Calculated properties

## tantalum solute at the Σ9 (114)[1$\bar{1}$0] coincidence-site-lattice symmetric tilt boundary in bcc molybdenum, substituted for the most compressed Mo atom, one solute atom per 0.84 nm² of grain boundary
DFT (r2SCAN) results
remark: this method missed its lab check
segregation energy relative to a substitutional site in bulk Mo (negative = favorable segregation): 0.55 eV